DFT results

Crystal; Space group; System; Theory; Result
Li5HF4; R-3m; +1.5% biaxial strain in the (0001) plane; HSE06; "cell parameter a 2.875 Å; unit-cell edge length c 34.65 Å; theoretical density 2.243 g/cm3; mean distance to the closest neighbouring atom 2.020 Å; shortest Li–neighbor distance in the first coordination shell 2.017 Å; longest Li bond length in the first coordination shell 2.035 Å"
hexagonal AlNiLa; P-6m2, hexagonal; -; PBEsol+DMFT; "maximum long-time d-shell magnetic moment in the paramagnetic phase 0.068 Bohr magnetons; largest unscreened (instantaneous) d-shell local moment 1.002 Bohr magnetons; quasiparticle mass enhancement 1.139"